Calculated properties

## Ta2Ni4O9 [P-3c1]
r²SCAN+U results
computed least direct gap: 3.67 eV